First-principles data

compound & case & method & remark & Hirshfeld atomic charge q(Ir) in the product [e] \\
\hline
gas-phase HI activation by IrH(CO)3 through oxidative addition to yield IrH2I(CO)3 & - & ωB97X-D3(BJ) & the path may end in a higher isomer of the product & 0.03 \\
the gas-phase oxidative addition Ir(acac)(CO) + GeH4 → IrH(GeH3)(acac)(CO) & acac: acetylacetonate & ωB97X-D3(BJ) & - & 0.12 \\